Crystal	Case	Functional	d(B_ads–Ru_surf), shortest [Å]	d(H_ads–Ru_surf), shortest [Å]	d_max(B-H) within the adsorbate [Å]
BH₃ adsorbed on the Ru(0001) surface with 2.5 preadsorbed acetylacetonate ligands per nm²	1.59 nm² cell, acac: acetylacetonate	rev-vdW-DF2	2.15	1.87	1.30